Calculated properties

At the r2SCAN+rVV10 level, LiBi₂ intermetallic [#123] shows a ΔEf of -0.2 eV/atom. According to r²SCAN, the lanthanum gold antimonide LaAuSb₂ [#129] has a ΔEf of -0.9 eV/atom. According to r²SCAN, the cesium niobium technetium oxide Cs₂Nb₃TcO₁₂ [#160] (treated as non-magnetic) has a ΔEf of -2.5 eV/atom. According to r²SCAN, the lithium calcium gallium nitride LiCaGaN₂ [#14] has a ΔEf of -0.9 eV/atom.